HgIn2S4 in Fd-3m was studied in r2SCAN, where its static k value equals 18.0.

BaEr2S4 in Pnma was studied in r2SCAN, where its static k value equals 14.3.

stibiocolumbite (NbSbO4) was studied in r2SCAN, where its static k value equals 65.0.

Within r2SCAN+U and HSE06, Ca3ZnCoO6 in C2/c is found to have a static k value of 14.4.

Within r2SCAN, TiRuIrAl in F-43m is found to have a static k value of 49.0.

LuRuO4 in P21/c was studied in r2SCAN and HSE06, where its static k value equals 29.7.

Sr6SnO8 in Fm-3m was studied in r2SCAN, where its static k value equals 12.1.

Within r2SCAN and r2SCAN+rVV10, alpha-BeI2 in Ibam is found to have a static k value of 4.7.

AgCrTeO6 in Cc was studied in r2SCAN and HSE06, where its static k value equals 14.5.

Within r2SCAN+U and HSE06, MgMnSiO5 in P-1 is found to have a static k value of 19.3.

CaFeF6 in P-1 was studied in r2SCAN+U and HSE06, where its static k value equals 6.8.

Within r2SCAN, Ba2Sc2O5 in P4/mmm is found to have a static k value of 26.3.

Within r2SCAN and r2SCAN+rVV10, In2SiF6 in Fmmm is found to have a static k value of 14.8.

Rb2P2S6 in Immm was studied in r2SCAN and r2SCAN+rVV10, where its static k value equals 5.9.

BaYAgS3 in P21/m was studied in r2SCAN and r2SCAN+rVV10, where its static k value equals 13.4.

Within r2SCAN, Zn3BeSe4 in I-42m is found to have a static k value of 9.1.

Within r2SCAN+U and HSE06, FeGaF5 in Immm (remark: has imaginary modes) is found to have a static k value of 8.0.

Dy2GeO5 in C2/c was studied in r2SCAN, where its static k value equals 11.6.

Within r2SCAN and HSE06, gamma-MnS is found to have a static k value of 7.6. In experiments on it, the static permittivity is 8.2 (γ).

Within r2SCAN and r2SCAN+rVV10, ordered Ba0.8Sr0.2Te in I4/mmm is found to have a static k value of 11.2.

Ba3GdInS6 in R-3c was studied in r2SCAN+rVV10 and HSE06, where its static k value equals 14.6.

Within r2SCAN, CaZnSiO4·H2O in Cc is found to have a static k value of 7.4.

Within r2SCAN and HSE06, MgRu2O6 in P-31m is found to have a static k value of 27.5.

Within r2SCAN and HSE06, RbFe2S3 in Cmcm is found to have a static k value of 8.4.